Computed values

Ge(100)-(2×1), with one H on each dimer atom, etch step (*Ge)2(*GeH)GeH + H2O(g) + H2O(g) → (*Ge)(*GeH)GeH(OH) + *GeH + H2O(g) (H2O breaking the Ge-Ge back bond, with a second H2O as the proton's relay), 1.28 nm² cell by HSE06-D3(BJ)//r2SCAN+rVV10 with a ωB97M-V cluster correction (remark: r2SCAN+rVV10 missed its lab check on barriers) → activation barrier relative to the adsorbed reactants 2.21 eV, transition-state energy minus the sum of the isolated reactant energies 1.59 eV, reverse activation energy relative to the adsorbed products 1.22 eV, maximum energy increase from any state to any later state along the reaction path, counting desorption 2.21 eV
clean Si(001)-2×1, with its top three layers of Ge, reaction SiH2Cl2(g) → SiHCl2* + H* (dissociative adsorption) at the two atoms of one dimer (bare Ge and bare Ge), 2.36 nm² cell by RPBE//r2SCAN+rVV10 (remark: r2SCAN+rVV10 missed its lab check on barriers) → activation barrier relative to the adsorbed state 0.73 eV, ΔE‡ measured from the infinitely separated reactants 0.89 eV, activation energy for the back reaction 1.65 eV, effective energy barrier (largest climb from any state to any later state on the path) 0.89 eV
amorphous Ta$_{2}$O$_{5}$ film surface with an areal OH density of 4.7/nm², reaction O-H* + SiMe3(NMe2) → O-SiMe3* + HNMe2 (SiMe3(NMe2) = (dimethylamino)trimethylsilane), slab cell with a surface area of 1.27 nm² by optB88-vdW//r2SCAN+rVV10 (remark: r2SCAN+rVV10 missed its lab check on barriers; a lower path may exist; one patch of a glass that a learned potential made; the slab has a lower form) → activation energy from the adsorbed state 0.52 eV, transition-state level, with the zero of energy at the separated reactants -0.88 eV
(111) surface of silicon with one H atop every top-layer Si atom, etch step (*Si)GeI3 + HF(g) → *SiH + GeI3F(g) (HF breaking the last Ge-Si back bond), A = 1.15 nm² per surface cell by HSE06-D3(BJ)//r2SCAN+rVV10 with a CCSD(T) cluster correction (remark: r2SCAN+rVV10 missed its lab check on barriers) → activation barrier relative to the adsorbed state 2.82 eV, relative energy of the transition state, with the separated reactants as zero 2.63 eV, reverse activation energy from the adsorbed products 2.54 eV
(101)-oriented α-cristobalite SiO$_{2}$ with 4.9 single surface silanol groups per square nanometer, etch step (*O)GeF3 + H2O(g) → *OH + GeF3(OH)(g) (H2O breaking the last Ge-O back bond; once the site has reacted with 2 HF; Ge in place of the reacting Si atom; the site also has a dative bond to *OH), 1.63 nm² slab model by rev-vdW-DF2//r2SCAN+rVV10 (remark: r2SCAN+rVV10 missed its lab check on barriers) → activation barrier relative to the adsorbed reactants 0.98 eV, transition-state energy minus the sum of the isolated reactant energies 0.16 eV, reverse activation energy relative to the adsorbed products 0.82 eV, maximum energy increase from any state to any later state along the reaction path, counting desorption 0.98 eV
diamond(111), with one H on each top C atom, reaction C-H* + HfCl4 → C-HfCl3* + HCl (ligand exchange on a hydrogen-ended surface), lateral cell area of 0.88 nm² by HSE06-D3(BJ)//r2SCAN+rVV10 (remark: not checked against measurements) → activation barrier relative to the adsorbed state 3.58 eV, ΔE‡ measured from the infinitely separated reactants 3.07 eV, reverse activation energy from the adsorbed products 1.17 eV, energetic span δE, max(E$_{j}$ − E$_{i}$) with state j after state i, desorption included 3.58 eV
H-passivated Si(001)-2×1, except at the reaction site, with a single Ga atom in the closest non-bonded top-layer site of the same type, reaction SiHCl3(g) → SiHCl2* + Cl* (dissociative adsorption) at the two atoms of one dimer (bare Si and bare Si), H-free Ga, 2.36 nm² cell by rev-vdW-DF2//r2SCAN+rVV10 (remark: r2SCAN+rVV10 missed its lab check on barriers) → activation barrier relative to the adsorbed state 0.23 eV, ΔE‡ measured from the infinitely separated reactants -0.23 eV, activation energy for the back reaction 2.06 eV, effective energy barrier (largest climb from any state to any later state on the path) 0.23 eV
clean Si(001)-(2×1) under +1.5% biaxial strain, reaction S (adatom) + Si (top layer) → S (top layer) + Si (adatom) (an adatom's exchange into the top layer), lateral cell area of 2.44 nm² by RPBE//r2SCAN+rVV10 (remark: not checked against measurements; a bare dimer is flat rather than buckled in some state; a higher saddle may lie on the way; a structure isn't fully relaxed; its electronic state is in doubt; on this stretched face a flat dimer may be lower; the path was followed in a higher electronic state) → activation barrier 1.75 eV, activation energy for the back reaction 0.70 eV
Ge(001)-2x1:Cl, reaction GeH4(g) + Cl* → H* + GeH3Cl(g) (exchange with a surface group; the two bonds swap partners) at a surface Sn atom next to Ge, lateral cell area of 2.56 nm² by r2SCAN+rVV10 (remark: not checked against measurements) → activation barrier relative to the adsorbed state 1.31 eV, ΔE‡ measured from the infinitely separated reactants 1.14 eV, reverse activation energy from the adsorbed products 1.13 eV, energetic span δE, max(E$_{j}$ − E$_{i}$) with state j after state i, desorption included 1.31 eV
otherwise H-covered GaN(0001), with one Si atom in the nearest like top site that isn't bonded to the site, reaction CH3* + H* → CH4(g) (recombinative desorption) at two neighbouring top atoms (Ga-CH3 and Ga-H), H on three top atoms in four, 1.05 nm² cell by r2SCAN+rVV10 (remark: this method missed its lab check on barriers) → activation barrier 2.71 eV, reverse activation energy from the adsorbed products 0.50 eV
hydroxylated monoclinic ZrO$_{2}$ (-111) surface with a bridging OH density of 4.5 nm⁻², reaction Ru(dmbd)(CO)3 → Ru(dmbd)(CO)2* + CO (Ru(dmbd)(CO)3 = tricarbonyl(2,3-dimethylbutadiene)ruthenium), slab cell with a surface area of 1.33 nm² by optB88-vdW//r2SCAN+rVV10 (remark: r2SCAN+rVV10 missed its lab check on barriers) → activation energy from the adsorbed state 1.37 eV, transition-state level, with the zero of energy at the separated reactants 0.38 eV
a-WO$_{3}$ surface (4.1 OH nm⁻²) representing the native oxide of tungsten, reaction HfCp(OMe)3 → Hf(C5H5)(OMe)2* + OMe* (HfCp(OMe)3 = (cyclopentadienyl)trimethoxohafnium), slab cell with a surface area of 1.46 nm² by HSE06-D3(BJ)//r2SCAN+rVV10 (remark: r2SCAN+rVV10 missed its lab check on barriers; a lower path may exist; a structure isn't fully relaxed; one patch of a glass that a learned potential made; other bonds change too; the adsorbed molecule has a nearly broken bond) → activation energy from the adsorbed state 0.34 eV
TiN(111) with θ(O) = 1 at the next N sites and θ(H) = 1/3 on top of the O, reaction O-H* + MoCp2H2 → O-MoH(C5H5)2* + H2 (MoCp2H2 = bis(cyclopentadienyl)dihydridomolybdenum), slab cell with a surface area of 0.93 nm² by RPBE//r2SCAN+rVV10 (remark: r2SCAN+rVV10 missed its lab check on barriers; from a constrained structure, not a true saddle) → activation energy from the adsorbed state 1.76 eV, transition-state level, with the zero of energy at the separated reactants 1.82 eV
OH-covered a-InGaZnO$_{4}$ with 6.9 OH nm⁻², reaction O-H* + O-SiH2Cl* → (O)2SiH2* + HCl (later ligand exchange; following O-H* + SiH2Cl2 → O-SiH2Cl* + HCl; the grafted Si is bonded to one O of the surface), lateral cell area of 1.16 nm² by r2SCAN+rVV10 (remark: this method missed its lab check on barriers; may be largely strain; one patch of a glass that a learned potential made) → activation barrier 0.63 eV, backward barrier from an intermediate 0.80 eV, energetic span δE, max(E$_{j}$ − E$_{i}$) with state j after state i, desorption included 0.67 eV
pristine Rh(111) surface, reaction TiCl4 → TiCl3* + Cl* (dissociative adsorption), lateral cell area of 0.99 nm² by rev-vdW-DF2//r2SCAN+rVV10 (remark: r2SCAN+rVV10 missed its lab check on barriers; its electronic state is in doubt; r2SCAN+rVV10's magnetism here may be an artefact) → activation barrier relative to the adsorbed state 0.14 eV, ΔE‡ measured from the infinitely separated reactants -2.20 eV, activation energy for the back reaction 0.23 eV, effective energy barrier (largest climb from any state to any later state on the path) 0.14 eV
H-terminated 4H-SiC(0001), reaction CH3(g) + H* → CH4(g) (abstraction by a radical) at a surface Si atom, lateral cell area of 0.98 nm² by RPBE//r2SCAN+rVV10 (remark: r2SCAN+rVV10 missed its lab check on barriers) → activation barrier relative to the adsorbed state 0.18 eV, ΔE‡ measured from the infinitely separated reactants 0.20 eV, reverse activation energy from the adsorbed products 1.12 eV, energetic span δE, max(E$_{j}$ − E$_{i}$) with state j after state i, desorption included 0.20 eV
bare Cu(111), reaction CH3O3S* + H2O → MeSO3H + OH* at a full inhibitor layer of methanesulfonic acid (bound by MeSO3H → CH3SO3* + ½ H2; 5.4 per nm²), 1.48 nm² cell by RPBE//r2SCAN+rVV10 (remark: r2SCAN+rVV10 missed its lab check on layers' densities and losses; includes a rearrangement of the surface; other bonds change too) → activation energy from the adsorbed state -0.09 eV
clean a-Al$_{2}$O$_{3}$ surface, reaction MoF6 → MoF5* + F*, slab cell with a surface area of 1.11 nm² by optB88-vdW//r2SCAN+rVV10 (remark: r2SCAN+rVV10 missed its lab check on barriers; a higher saddle may lie on the way; one patch of a glass that a learned potential made; the adsorbed molecule has a nearly broken bond) → activation energy from the adsorbed state 0.08 eV
α-AlF$_{3}$(01-12) with one extra AlF$_{3}$ formula unit, ligand transfer F* + SiCl4 → Cl* + SiFCl3, which hands Cl to the added Al atom (originally bonded to 5 F), A = 1.92 nm² per surface cell by HSE06-D3(BJ)//r2SCAN+rVV10 (remark: r2SCAN+rVV10 missed its lab check on barriers; a higher saddle may lie on the way; the barrier may be largely the molecule's release from another site) → activation barrier relative to the adsorbed state 1.29 eV, relative energy of the transition state, with the separated reactants as zero 0.62 eV, reverse activation energy from the adsorbed products 1.04 eV
surface-fluorinated wurtzite ZnO(10-10), θ(F) = 11.9 nm⁻², ligand transfer F* + SiHCl(CH3)2 → H* + SiFCl(CH3)2, which hands H to a top Zn atom (originally bonded to 4 F and 1 O), A = 1.34 nm² per surface cell by ωB97M-V//r2SCAN+rVV10 (remark: r2SCAN+rVV10 missed its lab check on barriers; other bonds change too; the surface is metastable, as it has a lower form) → activation barrier relative to the adsorbed state 0.64 eV, relative energy of the transition state, with the separated reactants as zero 0.05 eV, reverse activation energy from the adsorbed products 0.93 eV, highest overall barrier between any state and a later state, with the desorption step counted 0.83 eV
disordered RuO2 layer on Ru(0001), with 3.8 OH per nm² (a model of ruthenium's native oxide), reaction TiCl4 → TiCl3* + Cl*, 1.57 nm² cell by RPBE//r2SCAN+rVV10 (remark: r2SCAN+rVV10 missed its lab check on barriers; a lower path may exist; a structure isn't fully relaxed; its electronic state is in doubt; one patch of a glass that a learned potential made; the reference surface relaxed to a lower form) → activation energy from the adsorbed state 1.02 eV, transition-state level, with the zero of energy at the separated reactants 0.61 eV
a-Si$_{2}$N$_{2}$O with mixed termination (1.7 NH$_{2}$ + 3.4 OH + 3.4 NH per nm²), reaction N-H* + PH2(tBu) → N-PH2* + isobutane (PH2(tBu) = (tert-butyl)phosphine), slab cell with a surface area of 1.18 nm² by r2SCAN+rVV10 (remark: this method missed its lab check on barriers; its edge-sharing tetrahedra may be unusually reactive; one patch of a glass that a learned potential made; the slab has a lower form) → activation energy from the adsorbed state 3.14 eV, transition-state level, with the zero of energy at the separated reactants 2.60 eV
a-Si$_{3}$N$_{4}$ surface bearing 4.3 NH$_{2}$ groups and 4.3 NH groups per nm², reaction [C5H7O2]* + Hf(OtBu)4 → OtBu* + [C5H7O2]Hf(OtBu)3 (Hf(OtBu)4 = tetrakis(tert-butoxo)hafnium) at a full inhibitor layer of acetylacetone (enol) (bound by Hacac + NH2* → C5H7O2* + NH3; 3.4 per nm²), less one molecule per cell,, slab cell with a surface area of 1.16 nm² by rev-vdW-DF2//r2SCAN+rVV10 (remark: not checked against measurements; crowded by its periodic images; from a constrained structure, not a true saddle; its edge-sharing tetrahedra may be unusually reactive; one patch of a glass that a learned potential made; the slab has a lower form) → activation energy from the adsorbed state 4.98 eV
clean GaAs(110), reaction Mg(C5H5)2(g) → MgC5H5* + C5H5* (dissociative adsorption; MgC5H5 goes to the Ga atom and C5H5 to the As atom) at two top atoms that surface each other across a trough (bare Ga and bare As), 1.35 nm² cell by HSE06-D3(BJ)//r2SCAN+rVV10 (remark: r2SCAN+rVV10 missed its lab check on barriers; a lower path may exist) → forward barrier from an intermediate state 2.54 eV, ΔE‡ measured from the infinitely separated reactants 1.23 eV, activation energy for the back reaction 0.70 eV, effective energy barrier (largest climb from any state to any later state on the path) 2.54 eV
Si-rich a-SiN:H with 13 at.% H (Si$_{52}$N$_{56}$H$_{16}$ model), reaction Si-N + HF → Si-F + H-N of one molecule with one Si-N bond, for the bond with the lowest-energy transition state found by PBE0-D3(BJ) on r2SCAN+rVV10 geometries (remark: barely checked against measurements; the glass is a bond-switching model; probably about 0.2 eV too low, to judge by coupled cluster on molecules; the molecule may have easier ways to react; the attacked bond doesn't fully break) → energy barrier relative to the most stable pre-reaction complex at the bond 0.45 eV
Si(001)-2x1:H, reaction H* + H* → H2(g) (recombinative desorption) at neighbouring atoms of two dimers in one row (Si-H and Sn-H), lateral cell area of 2.36 nm² by rev-vdW-DF2//r2SCAN+rVV10 (remark: r2SCAN+rVV10 missed its lab check on barriers) → activation barrier 1.34 eV, reverse activation energy from the adsorbed products 0.07 eV, energetic span δE, max(E$_{j}$ − E$_{i}$) with state j after state i, desorption included 1.35 eV
otherwise clean Si(001)-(2×1) with one subsurface Sb atom directly below the reaction site, reaction H* + H* → H2(g) (recombinative desorption) at the two atoms of one dimer (Si-H and Si-H), lateral cell area of 2.36 nm² by rev-vdW-DF2//r2SCAN+rVV10 (remark: r2SCAN+rVV10 missed its lab check on barriers; a lower path may exist) → activation barrier 2.44 eV, reverse activation energy from the adsorbed products 0.66 eV
Ir(111) with 3.9 Br per nm² on its terrace, etch step *IrBr2 + *Br → IrBr3(g) (the Ir is an adatom, and takes Br from the terrace), 1.02 nm² cell by r2SCAN+rVV10 (remark: not checked against measurements; a higher saddle may lie on the way; the saddle may be that of another motion) → activation barrier 0.15 eV, reverse activation energy from the adsorbed products 0.09 eV
zinc-blende ZnS(110), with one H2S for each top Zn, a third of them split into SH and H, reaction S-H* + MoO2Cl2 → S-MoO2Cl* + HCl (first ligand exchange), lateral cell area of 1.22 nm² by HSE06-D3(BJ)//r2SCAN+rVV10 (remark: r2SCAN+rVV10 missed its lab check on barriers; the reference surface relaxed to a lower form) → activation barrier relative to the adsorbed state 0.82 eV, ΔE‡ measured from the infinitely separated reactants -0.18 eV, reverse activation energy from the adsorbed products 0.61 eV, energetic span δE, max(E$_{j}$ − E$_{i}$) with state j after state i, desorption included 0.82 eV
Ru(0001) with a terrace O coverage of 1.0 nm⁻², etch step *Ru + *O → RuO(g) (the Ru is an adatom, and takes O from the terrace), A = 1.01 nm² per surface cell by r2SCAN+rVV10 (remark: not checked against measurements) → activation barrier 0.43 eV, reverse activation energy from the adsorbed products 0.11 eV
hydrogenated a-Si containing 10 atomic percent hydrogen (represented by H$_{12}$Si$_{108}$), reaction Si-Si + H2 → Si-H + H-Si of one molecule with one Si-Si bond, at one 2.37 Å bond selected for its low-energy transition state, attacked Si coordinated to 4 Si, leaving Si to 4 Si at 84°, 121° and 131° to that bond by rev-vdW-DF2 on r2SCAN+rVV10 geometries (remark: barely checked against measurements; a learned potential made the glass; other bonds change too; probably about 0.2 eV too low, to judge by coupled cluster on molecules; the highest of 2 saddles; a higher saddle may lie on the way) → energy barrier relative to the most stable pre-reaction complex at the bond 0.86 eV
Mo(110), with half a layer of O in threefold hollows (2×1), reaction WF6 → WF5* + F* (dissociative adsorption), 1.12 nm² cell by rev-vdW-DF2//r2SCAN+rVV10 (remark: r2SCAN+rVV10 missed its lab check on barriers; a structure isn't fully relaxed) → activation barrier relative to the adsorbed state 0.10 eV, ΔE‡ measured from the infinitely separated reactants -0.31 eV, effective energy barrier (largest climb from any state to any later state on the path) 0.10 eV